| Formula | Symmetry | Case | Method | Average DOS within approximately ±0.4 eV of the Fermi level [states/eV per atom] |
|---|---|---|---|---|
| HfZrCN | R3m | Nb substituting for Zr, 1 in 7 | DFT (PBE) | 0.254 |
| CuSe2 | Pnnm | S substituting for Se, 25% S | DFT (PBE) | 0.482 |